Simulation summary

[GGA-PBEsol] chalcopyrite-type ZnSiP2: E_f = -0.32 eV per atom; vs experimental value: formation enthalpy -123.9 kJ/mol
[r²SCAN] KAg2SbSe4 (space group I-42m, no. 121): E_f = -0.45 eV per atom
[AM05] Na2BiInTe4 (space group P2/m) (remark: doubtful: it includes the strain energy of another functional's geometry): E_f = -0.51 eV per atom
[GGA-PBEsol] HfRh2Cu (space group P4/mmm, no. 123): E_f = -0.65 eV per atom
[LDA] In2Al5P3Sb4 (space group R3m): E_f = -0.19 eV per atom
[r²SCAN] TaGeAs (space group P3212): E_f = -0.13 eV per atom
[optB86b-vdW] In2B5N4As3 (space group Cm, no. 8) (remark: doubtful: it includes the strain energy of another functional's geometry): E_f = -0.11 eV per atom
[LDA] Ti3Mo3C4N2 (space group P4mm) (remark: doubtful: it includes the strain energy of another functional's geometry): E_f = -0.79 eV per atom
[HSE] SrHg2In2 (space group I4/mmm, no. 139): E_f = -0.40 eV per atom
[r²SCAN] Ti3RhCo2 (space group P4/mmm, no. 123) (remark: doubtful): E_f = -0.56 eV per atom
[GGA-PBEsol] Cs2ZnSnCl6 (space group Fm-3m, no. 225): E_f = -1.53 eV per atom
[BEEF-vdW] Mg6S5Se (space group C2/m, no. 12): E_f = -1.47 eV per atom
[GGA-PBEsol] Mg2Cd2Se3S (space group Imm2, no. 44): E_f = -0.89 eV per atom
[PBEsol+D3(BJ)] In3AlSb4 (space group Amm2, no. 38) (remark: doubtful: it includes the strain energy of another functional's geometry): E_f = 0.01 eV per atom
[rSCAN] Ti2MoC2Si (space group P63mc, no. 186): E_f = -0.75 eV per atom
[PET-OMat-S (machine-learned potential)] MgDyAlPb2 (space group P3m1): E_f = -0.12 eV per atom
[r²SCAN] HgGa2SeTe3 (space group P1): E_f = -0.42 eV per atom
[r²SCAN] MgCdZn3Te5 (space group R3m, no. 160): E_f = -0.64 eV per atom
[rev-vdW-DF2] Sn2Ge3SeTe4 (space group R3m): E_f = -0.24 eV per atom
[r2SCAN+D3(BJ)] RaSrPd2O6 (space group P3m1, no. 156): E_f = -1.61 eV per atom
[LDA] NbTi5C6 (space group P-3m1, no. 164) (remark: doubtful: it includes the strain energy of another functional's geometry): E_f = -0.94 eV per atom
[r2SCAN+rVV10] In4Si3GeO14 (space group Pm): E_f = -2.32 eV per atom
[rVV10] Li2PbGeTe3Se (space group Cm, no. 8) (remark: doubtful: it includes the strain energy of another functional's geometry): E_f = -0.51 eV per atom
[SevenNet-l3i5 (machine-learned potential)] BaPtAuIn (space group R3m, no. 160): E_f = -0.65 eV per atom
[optB88-vdW] TaCu3 (space group P-6m2) (remark: doubtful: it includes the strain energy of another functional's geometry): E_f = 0.17 eV per atom
[LDA] Rb2AuAgTe2 (space group C2/m, no. 12) (remark: doubtful: it includes the strain energy of another functional's geometry): E_f = -0.52 eV per atom
[LDA] GaSbSe4 (space group P-42c) (remark: doubtful: it relaxed to a cell whose proportions differ from the given one's by over 8%): E_f = -0.17 eV per atom
[r²SCAN] CsRbKAt3 (space group C2/m): E_f = -1.76 eV per atom
[BEEF-vdW] AgBeAs (space group P63/mmc, no. 194): E_f = 0.10 eV per atom
[MS0] TiRhAg2Al8 (space group P422, no. 89) (remark: doubtful: it includes the strain energy of another functional's geometry): E_f = -0.23 eV per atom
[PET-OMat-S (machine-learned potential)] V3Mo3Pd2 (space group R32, no. 155): E_f = -0.03 eV per atom
[r2SCAN+D3(BJ)-ATM] WPtMo2S8 (space group P-6m2): E_f = -0.72 eV per atom